DFT results

Within r²SCAN+rVV10, non-crystalline Se-In-Ge (19 at.% In and 13 at.% Ge, balance Se) (remark: a learned potential made the glass; this method failed its lab check; its conductivities tend to be low) is found to have a thermal conductivity (Allen-Feldman, 300 K) of 0.162 W m⁻¹ K⁻¹ and a coefficient of thermal diffusivity at 300 K of 0.119 mm²/s.

Within r²SCAN+rVV10, non-crystalline AlBaON (40.7 at.% Al, 5 at.% Ba, 31 at.% O and 23.4 at.% N) (remark: a learned potential made the glass; this method failed its lab check; its conductivities tend to be low) is found to have a thermal conductivity (Allen-Feldman, 300 K) of 1.15 W m⁻¹ K⁻¹ and a coefficient of thermal diffusivity at 300 K of 0.515 mm²/s.